LiNb3O8 (space group Cmcm), F on O's site, site 4c at 0 0.92 0.25, in the growth that favours it most by r²SCAN with HSE06 band edges (remark: further charges may be stable) => defect formation enthalpy with the Fermi energy at midgap -1.17 eV
orthorhombic calcium aluminum oxide (Ca2Al2O5) (space group Ima2, no. 46), chromium on the aluminum site (CrAl), at (0, 0, 0.49) on Wyckoff site 4a, growth optimized to form this defect by r²SCAN with HSE06 band edges (remark: further charges may be stable) => defect formation enthalpy with the Fermi energy at midgap 0.07 eV
trigonal NbBaSbO6 (space group P-31c, no. 163), antimony antisite on the niobium site (SbNb), under the most favorable growth conditions for the defect by r²SCAN with HSE06 band edges (remark: Its formation energy is below zero at every Fermi level, so either the crystal takes up this defect in bulk, or a competing phase that would limit it isn't listed) => defect formation enthalpy with the Fermi energy at midgap -0.49 eV
monoclinic HfAs2O7 (space group P21/c, no. 14), cobalt on the hafnium site (CoHf), under the most favorable growth conditions for the defect by r²SCAN with HSE06 band edges (remark: further charges may be stable) => defect formation enthalpy with the Fermi energy at midgap 1.79 eV